r²SCAN gives an O atom (neighbours Zn at 1.94 Å (which has 3 O), Ga at 1.95 Å (4 O), Zn at 2.02 Å (4 O), Zn at 2.14 Å (5 O); 3.47 Å from the defect) at an O vacancy (charge +2; the missing O was bonded to 1 Ga and 3 Zn; nearest metals Zn at 2.3 Å, Zn at 2.4 Å, Zn at 2.7 Å, Ga at 3.0 Å and Ga at 3.5 Å) in amorphous ternary oxide containing gallium and zinc in a mole ratio of 1 to 2 (remark: not checked against measurements; a learned potential made the glass; without the cell's charged background, about 0.2 eV higher per unit of positive charge; with the core hole its sign may differ) an initial-state O 1s core-level binding energy shift relative to the O average in the defect-free film of 0.65 eV and an initial-state O 1s core-level binding energy shift relative to the same atom in the defect-free structure of 0.43 eV. transition-state theory on rev-vdW-DF2//r2SCAN+rVV10 predicts that the etch step (*O)2SiF2 + HF(g) → (*O)SiF3 + *OH (HF breaking the Si-O back bond, with a neighbouring group of the surface as the proton's relay; once the site has reacted with 1 HF) on α-quartz SiO2(10-10) with 7.6 vicinal silanols per nm² (1.31 nm² cell) (remark: r2SCAN+rVV10 missed its lab check on barriers) has a log₁₀ of the barrier-crossing rate (s⁻¹ per free site) from the gas phase at 250 °C and 1 Torr of -4.0, a log₁₀ of the barrier-crossing rate (s⁻¹ per free site) from the gas phase at 600 °C and 1 Torr of -1.7, a log10 of the elementary-step rate constant in s⁻¹ from the adsorbed state at T = 25 °C of -9.6, a log10 of the elementary-step rate constant in s⁻¹ from the adsorbed state at T = 250 °C of -0.4 and a log10 of the elementary-step rate constant in s⁻¹ from the adsorbed state at T = 600 °C of 4.4. DD-r2SCAN predicts that an oxygen monovacancy adjacent to a hydrogen interstitial defect in monoclinic HfO₂ [P2₁/c] (O site with Hf coordination number 4 and average bond distance 2.20 Å, supercell moment 1 μB for charge 0, 0 μB for charge -1, metastable atomic arrangement for charge 0) (remark: one charge is never the lowest (negative U); such values missed their lab check) has a reorganisation energy λ for q = 0, starting at the q = -1 equilibrium geometry of 1.67 eV and a reorganisation energy λ for q = -1, starting at the q = 0 equilibrium geometry of 1.20 eV. r²SCAN predicts that a vacancy of O in θ-Al2O3 [C2/m] (on the O site with 3 Al neighbours at a mean 1.83 Å, net spin 0 μB at charge +2 and 1 μB at charge +1) (remark: one charge is never the lowest (negative U); such values missed their lab check) has a reorganisation energy λ for q = +2, starting at the q = +1 equilibrium geometry of 2.38 eV and a reorganisation energy λ for q = +1, starting at the q = +2 equilibrium geometry of 2.24 eV. HSE06 on r2SCAN geometries predicts that an O atom (bonded to 3 Ga and 1 Zn; 2.58 Å from the defect) at an O vacancy holding one H (charge +1; as H on metal; the missing O was bonded to 3 Ga; nearest metals Ga at 1.7 Å, Ga at 2.1 Å, Ga at 3.0 Å, Ga at 3.0 Å and Zn at 3.1 Å) in amorphous ternary oxide containing gallium and zinc in a mole ratio of 2 to 1 (remark: such values missed their lab check; a learned potential made the glass; the sign means little, as η is near 1) has a ¹⁷O QCC (C_Q) of 2.83 MHz. r2SCAN+rVV10 predicts that a free-standing (0001) film of 6 cation layers cut from wurtzite (P63mc) AlN (2×2 cell, with 1 × (NH2⁻ added on the positive face and H⁺ added on the negative face) per 33 Å² cell) (remark: not checked against measurements; without spin, though a triplet is lower in r2SCAN+rVV10; it may have no barrier to the lower form; only metastable) has an average Bader charge per cation in cation layer 1 from the P+ surface of 2.25 e, an average Bader charge per cation in cation layer 2 from the P+ surface of 2.42 e, an average Bader charge per cation in cation layer 3 from the P+ surface of 2.42 e, an average Bader charge per cation in cation layer 4 from the P+ surface of 2.42 e, an average Bader charge per cation in cation layer 5 from the P+ surface of 2.42 e and an average Bader charge per cation in cation layer 6 from the P+ surface of 2.42 e. DD-RSH-CAM predicts that chlorine incorporated on the sulfur sublattice in rock-salt PbS (remark: a further charge may be stable; this method missed its lab check) has a most positive thermodynamically stable charge state of 1 e and a lowest stable charge state q of 0.00 e. PBEsol on HSE06 geometries predicts that a substitutional nitrogen impurity adjacent to a substitutional oxygen impurity in C [Fd3̄m] (charge 0, spin 1/2, about Cs symmetry, nucleus: C with 4 C at 1.47 to 1.55 Å, 1.47 Å from the atom with the most spin, mean of 2 alike) has an A_iso(¹³C) of -21.2 MHz, an anisotropic ¹³C HFC A_aniso (A∥ = A_iso + 2A_aniso) of 1.20 MHz and a Voronoi spin population of the atom of 0.005 electrons. r²SCAN predicts that an O atom (bonded to 1 In and 3 Zn; 3.95 Å from the defect) at interstitial H (charge -1; as a hydroxyl; nearest metals Zn at 2.7 Å, In at 2.7 Å, Zn at 2.8 Å, Zn at 3.1 Å and Zn at 3.1 Å) in amorphous ternary oxide containing indium and zinc in a mole ratio of 1 to 2 (remark: not checked against measurements; a learned potential made the glass; it may ionize in a larger cell; metals trap two of the electrons, and in HSE06 such forms are almost never as stable as charge +1; includes a lasting rearrangement of the glass; without the cell's charged background, about 0.2 eV higher per unit of positive charge; with the core hole its sign may differ) has an initial-state O 1s core-level binding energy shift relative to the O average in the defect-free film of 0.23 eV and an initial-state O 1s core-level binding energy shift relative to the same atom in the defect-free structure of -0.23 eV. LAK on r2SCAN geometries predicts that an O atom (bonded to 3 Ga; 2.89 Å from the defect) at interstitial H (charge +1; as a hydroxyl; nearest metals Ga at 2.3 Å, Ga at 2.5 Å, Ga at 2.6 Å, In at 2.8 Å and In at 2.9 Å) in amorphous ternary oxide containing indium and gallium in a mole ratio of 1 to 2 (remark: such values missed their lab check; a learned potential made the glass) has a ¹⁷O QCC (C_Q) of 5.46 MHz. LAK on r2SCAN geometries predicts that beta-Ga₂O₃ (C2/m) containing 1.6×10²¹ vanadium atoms per cubic centimeter in place of 4.17% of its gallium atoms (neutral dopant in a periodic supercell, site coordinated by 6 O, undoped r2SCAN lattice parameters, Cs site symmetry, without SOC) (remark: not checked against measurements) has a theoretical centroid of the lowest majority-spin in-gap impurity band above the VBM of 1.97 eV, a theoretical onset of the lowest majority-spin impurity band in the gap relative to E_VBM of 1.95 eV, a theoretical top of the lowest impurity band in the majority-spin channel in the band gap, measured from the valence band maximum of 1.99 eV, a filling of the lowest majority-spin dopant-induced band inside the gap of 100 %, a V contribution to the lowest impurity band within the band gap, majority-spin channel of 87 % and a fraction on the neighbours of V of the lowest majority-spin impurity band in the gap of 7 %. one-shot HSE06 on r2SCAN+rVV10 orbitals and geometries predicts that a free-standing (100) film of 6 cation layers cut from polar orthorhombic (Pca21) HfO2 (polar axis c, 1×2 cell, bare, doped with 1 Mg for Hf and 1 O vacancy per 51 Å² cell, dopants in the outermost cation layer) (remark: not checked against measurements; the doped film is only metastable; the k-mesh can miss a band edge) has a vacuum level on the side nearer the dopants minus the valence band edge energy of 8.36 eV, an ionization potential on the side away from the dopants of 8.37 eV, a depth of the conduction band minimum below the vacuum level of the face near the dopants of 3.04 eV, an electron affinity of the far surface of 3.05 eV and a theoretical VBM–CBM gap (counting any surface states) of 5.32 eV.